{"formula": "Cu₃NbMg₂", "sg": "P4/mmm", "xc": "HSE06", "remark": "without LO-TO splitting", "highest optical phonon frequency at Γ [1/cm]": 248}
{"formula": "NiCo₂Ge₂", "sg": "R3m", "case": "+1.6% uniaxial strain along [11-20], other dimensions held", "xc": "SevenNet-l3i5 (machine-learned potential)", "remark": "without LO-TO splitting", "highest optical phonon frequency at Γ [1/cm]": 260}
{"formula": "MgBaAs₂", "sg": "P-6m2", "xc": "PBEsol", "remark": "without LO-TO splitting", "highest optical phonon frequency at Γ [1/cm]": 239}
{"formula": "SnPb₅Te₆", "sg": "C2/m", "case": "+2.25% biaxial strain in the (100) plane", "xc": "PET-MAD-S 1.6 (machine-learned potential)", "remark": "without LO-TO splitting", "highest optical phonon frequency at Γ [1/cm]": 104}